Crystal	Symmetry	Case	Theory	Remark	Result
BeSiP2	I-42d	-	DFT-HSE06	-	C44 92.93 GPa; VRH Poisson's ratio 0.198; speed of sound (longitudinal, polycrystalline) 9.068 km/s; S-wave velocity of the polycrystalline material 5.567 km/s; elastic Debye temperature θ<sub>D</sub> 717.5 K
BiMoO<sub>4</sub> (010) surface	Pnc2, #30	5.4 Å film	DFT (LDA)	-	magnetization M 0.00 μB per atom
Cu<sub>3</sub>AsTe<sub>4</sub>	Pmn2<sub>1</sub>, #31	Sb<sub>As</sub>, 1 in 4	DFT-r2SCAN	-	density of electronic states g(E) within roughly 0.4 eV on either side of the Fermi level 0.397 states/eV per atom
CuYP	I4<sub>1</sub>md, #109	-	rev-vdW-DF2	-	density of electronic states g(E) within roughly 0.4 eV on either side of the Fermi level 0.417 states/eV per atom
Bi<sub>3</sub>Sn<sub>3</sub>Cu<sub>4</sub>Au<sub>2</sub>	P3m1, #156	Ag<sub>Au</sub> (next to 6 Bi and 2 Cu), 1 in 6	DFT-PBEsol	-	density of electronic states g(E) within roughly 0.4 eV on either side of the Fermi level 0.410 states/eV per atom
NiRbC<sub>2</sub>N<sub>2</sub>Br	I4/mmm, #139	V<sub>Rb</sub><sup>×</sup>, 28-atom cell, from the pure elements	DFT-PBEsol	-	defect formation enthalpy ΔH<sub>f</sub> 3.48 eV
Cu<sub>6</sub>La<sub>2</sub>P<sub>3</sub>	P31m, #157	V<sub>Cu</sub><sup>×</sup> (10-fold site), 33-atom cell	DFT-r2SCAN	-	average outward breathing displacement of the defect's nearest neighbours -0.024 Å; largest atomic shift in the host crystal 0.538 Å
Nb7Mo5	Cmmm	neutral Mo vacancy (next to 4 Mo and 4 Nb), 24-atom cell, Mo-rich	PET-MAD-S 1.6 (machine-learned potential)	-	defect formation enthalpy ΔH<sub>f</sub> 3.16 eV
Zr<sub>7</sub>Hf<sub>2</sub>	P-62m, #189	Nb<sub>Zr</sub> (11-fold site), 1 in 21	DFT-r2SCAN	-	a 8.720 Å; c 3.129 Å; avg. dopant–NN distance (11 neighbors) 3.118 Å; relative change in mean atomic volume -0.914 %
D022 Al<sub>3</sub>Nb	I4/mmm, #139	As<sub>Nb</sub>, 1 in 9	DFT-PBEsol	-	density of electronic states g(E) within roughly 0.4 eV on either side of the Fermi level 0.232 states/eV per atom
Cs3RbAu4O4	Imm2	-	MACE-MPA-0 (machine-learned potential)	-	compression modulus 23 GPa
Cu<sub>6</sub>Au<sub>5</sub>Ni	Cmmm, #65	-	DFT-PBEsol	-	ΔH<sub>f</sub> -0.03 eV/atom
GaIn<sub>6</sub>P<sub>5</sub>As<sub>2</sub>	Cm, #8	V<sub>In</sub><sup>×</sup> (site 3 of 6), 42-atom cell, from the pure elements	optB88-vdW	doubtful: it includes the strain energy of another functional's geometry	defect formation enthalpy ΔH<sub>f</sub> 2.22 eV
HfScMg	-	slab cut parallel to the (100) plane, about 8 Å thick, with Ag for the outermost Mg	DFT-PBEsol	-	density of electronic states g(E) within roughly 0.2 eV on either side of the Fermi level 1.396 states/eV per atom
Au<sub>2</sub>Ni (001) surface	C2/m, #12	20.1 Å film	DFT-PBEsol	-	magnetization M 0.11 μB per atom
BiIn<sub>6</sub>Ni<sub>4</sub>Sb	Amm2, #38	-	r2SCAN+rVV10	-	volume 18.6 Å³ per atom
AgSrTeF (100) surface	P4/nmm, #129	10.7 Å film	OFR2	-	ionization potential (IP) 3.34 eV
ordered Hf<sub>0.5</sub>Zr<sub>0.5</sub>Fe<sub>2</sub>	F-43m, #216	Ru<sub>Fe</sub>, 1 in 16	DFT-r2SCAN	-	density of electronic states g(E) within roughly 0.4 eV on either side of the Fermi level 0.556 states/eV per atom; spin polarization near E<sub>F</sub> -2.04 %; net spin magnetisation per cell 27.92 μB; max. atomic spin moment m<sub>s</sub> 2.465 μB
Ru<sub>2</sub>Si (001) surface	C2/m, #12	10.8 Å film	DFT-HSE06	-	density of electronic states g(E) within roughly 0.2 eV on either side of the Fermi level 0.415 states/eV per atom
TiAuZn2	F-43m	(110) surface, 11.0 Å film	r2SCAN+SOC	doubtful: it includes the strain energy of another functional's geometry	surface energy per unit area 1.32 J/m2
ordered Hf<sub>0.5</sub>Zr<sub>0.5</sub>WC<sub>2</sub>	C2/m, #12	-	DFT-PBEsol	-	density of electronic states g(E) within roughly 0.2 eV on either side of the Fermi level 0.288 states/eV per atom; Hill shear modulus 217.9 GPa; Hill Young's modulus E<sub>H</sub> 531.7 GPa; VRH Poisson's ratio 0.220; speed of sound (longitudinal, polycrystalline) 6.904 km/s; S-wave velocity of the polycrystalline material 4.135 km/s
cubic Zr2C	Fd-3m	(001) surface, 7.0 Å film	vdW-DF3-opt1	doubtful: it includes the strain energy of another functional's geometry	surface energy per unit area 1.99 J/m2
ordered AlAs<sub>0.6</sub>Sb<sub>0.4</sub> (100) surface	Imm2, #44	8.3 Å film	HISS	-	calculated direct band gap 1.911 eV
PdMg<sub>7</sub>C<sub>4</sub>	Amm2, #38	middle pair	PBEsol+DMFT	-	largest long-lived d-shell local moment in the paramagnetic state 0.021 μB; largest unscreened (instantaneous) d-shell local moment 0.622 μB